DFT results

According to r2SCAN+D3(BJ), a two-dimensional (2D) nanosheet of PdZrWSe6 in #8 (number of layers: 2) (remark: doubtful) has a vacuum work function of 5.62 eV. At the GGA-PBEsol level, the (110) surface of Ti6C3O2 in C2/m (8.7 Å film) shows a vacuum work function of 3.19 eV.